formation of AlBr* and CH3CH(CH2)CH3* from Al(CH3CH(CH2)CH3)Br* on the Al3Ta(110) surface terminated by aluminum / rev-vdW-DF2 / d(Al–C) at the transition state for the bond being cleaved: 2.42 Å / absolute value of the transition-state imaginary frequency, frozen slab: 57 cm-1 / net adsorbate charge at the transition state from Bader analysis: -0.78 e / ZPVE correction to the forward barrier height: -0.02 eV
the reaction Al(CH3)2Cl* → Al(CH3)Cl* + CH3* on Al/Ni-terminated NiAl(110) / rev-vdW-DF2 / d(Al–C) at the transition state for the bond being cleaved: 2.88 Å / absolute value of the transition-state imaginary frequency, frozen slab: 74 cm-1 / net adsorbate charge at the transition state from Bader analysis: -0.22 e / ZPVE correction to the forward barrier height: -0.01 eV
the reaction Al(CH3)3* → Al(CH3)2* + CH3* on Al-terminated θ-CuAl2(001) precovered with 5.5 Cl per nm², 1.46 nm² cell / rev-vdW-DF2 (remark: the surface itself rearranges; the layer rearranges into a higher form than its reference, and a lower one may exist) / d(Al–C) at the transition state for the bond being cleaved: 2.62 Å / absolute value of the transition-state imaginary frequency, frozen slab: 88 cm-1 / net adsorbate charge at the transition state from Bader analysis: -0.25 e / ZPVE correction to the forward barrier height: -0.02 eV
Al(Me-amd)(CH3)2* → Al(Me-amd)(CH3)* + CH3* on the Al/Rh-terminated RhAl(110) surface, Me-amd: N,N'-dimethylacetamidinate / rev-vdW-DF2 / d(Al–C) at the transition state for the bond being cleaved: 2.77 Å / absolute value of the transition-state imaginary frequency, frozen slab: 55 cm-1 / net adsorbate charge at the transition state from Bader analysis: -0.06 e / ZPVE correction to the forward barrier height: -0.03 eV
the reaction Al(CH3)(Cp)* → Al(Cp)* + CH3* on Al-terminated γ-TiAl(110) / rev-vdW-DF2 / d(Al–C) at the transition state for the bond being cleaved: 2.56 Å / absolute value of the transition-state imaginary frequency, frozen slab: 58 cm-1 / net adsorbate charge at the transition state from Bader analysis: -0.96 e / ZPVE correction to the forward barrier height: -0.01 eV
the reaction AlH(CH3)2Br* + ScBr2* → AlH(CH3)Br* + Sc(CH3)Br2* on Al/Sc-terminated Al3Sc(111) / rev-vdW-DF2 (remark: the saddle is only one stage's, and another may be higher; DFT didn't follow the whole path) / d(Al–C) at the transition state for the bond being cleaved: 3.54 Å / C-Sc bond length in the transition state (forming bond): 2.20 Å / absolute value of the transition-state imaginary frequency, frozen slab: 29 cm-1 / net adsorbate charge at the transition state from Bader analysis: -1.19 e / ZPVE correction to the forward barrier height: -0.05 eV
reaction of adsorbed Al(CH3CH(CH2)CH3) with adsorbed H to form adsorbed Al and adsorbed CH3CH(CH3)CH3 on the Al/Co-terminated CoAl(110) surface / rev-vdW-DF2 / d(Al–C) at the transition state for the bond being cleaved: 2.21 Å / C-H bond length in the transition state (forming bond): 1.43 Å / absolute value of the transition-state imaginary frequency, frozen slab: 1245 cm-1 / net adsorbate charge at the transition state from Bader analysis: 0.75 e / ZPVE correction to the forward barrier height: -0.03 eV
splitting of adsorbed Al(CH3CH(CH3)O)(C2H5) into surface-bound Al(CH3CH(CH3)O) and C2H5 fragments on the aluminum-terminated (110) face of Al3Ti / rev-vdW-DF2 / d(Al–C) at the transition state for the bond being cleaved: 2.57 Å / absolute value of the transition-state imaginary frequency, frozen slab: 55 cm-1 / net adsorbate charge at the transition state from Bader analysis: -0.75 e / ZPVE correction to the forward barrier height: -0.04 eV
Al(CH3)2Cl(ads) → Al(CH3)Cl(ads) + CH3(ads) on Mo(111) / rev-vdW-DF2 / d(Al–C) at the transition state for the bond being cleaved: 2.57 Å / absolute value of the transition-state imaginary frequency, frozen slab: 48 cm-1 / net adsorbate charge at the transition state from Bader analysis: -0.46 e / ZPVE correction to the forward barrier height: -0.03 eV
reaction between surface-bound Al(CH3) and H that leaves Al and CH4 adsorbed on the (10-15) plane of ruthenium / rev-vdW-DF2 / d(Al–C) at the transition state for the bond being cleaved: 2.15 Å / C-H bond length in the transition state (forming bond): 1.52 Å / absolute value of the transition-state imaginary frequency, frozen slab: 1253 cm-1 / net adsorbate charge at the transition state from Bader analysis: 1.20 e / ZPVE correction to the forward barrier height: -0.04 eV
Al(CH3)* dissociation into Al* and CH3* on Rh(111) / rev-vdW-DF2 / d(Al–C) at the transition state for the bond being cleaved: 2.65 Å / absolute value of the transition-state imaginary frequency, frozen slab: 134 cm-1 / net adsorbate charge at the transition state from Bader analysis: 1.04 e / ZPVE correction to the forward barrier height: -0.03 eV
reaction Al(C2H5)2(Cp)* → Al(C2H5)(Cp)* + C2H5* on Al-terminated RuAl(100) / rev-vdW-DF2 / d(Al–C) at the transition state for the bond being cleaved: 3.76 Å / absolute value of the transition-state imaginary frequency, frozen slab: 182 cm-1 / net adsorbate charge at the transition state from Bader analysis: -1.87 e / ZPVE correction to the forward barrier height: -0.04 eV
scission of surface-bound Al(CH2CHCH2)(C2H5) into surface-bound Al(C2H5) and CH2CHCH2 on the Al/Ir termination of IrAl(110) / rev-vdW-DF2 / d(Al–C) at the transition state for the bond being cleaved: 2.94 Å / absolute value of the transition-state imaginary frequency, frozen slab: 135 cm-1 / net adsorbate charge at the transition state from Bader analysis: 0.55 e / ZPVE correction to the forward barrier height: -0.03 eV